First-principles data

We ran PBEsol on Ca$_2$ZrPbO$_6$ (space group Fm$\bar{3}$m) and found that its mean electron effective mass is 0.37 electron masses. We ran PBE on Au2PbGeSe4 (space group I-4) (on the lattice of Ag2PbGeSe4) and found that its mean distance to the nearest neighbour is 2.580 Å and its mean distance from the Au site to its 4 nearest neighbours is 2.664 Å.